Simulation summary

| crystal | space group | case | method | mean bond-length relaxation (d$_{relaxed}$ − d$_{ideal}$)/d$_{ideal}$ from the ideal cut [%] | greatest width of the nanowire between atomic centres [angstrom] |
|---|---|---|---|---|---|
| CoAl | Pm-3m | free-standing 0.42 nm diameter [111] nanowire, 6 atoms per repeat, as Al3Co3 | PBEsol | -1.3 | 2.7 |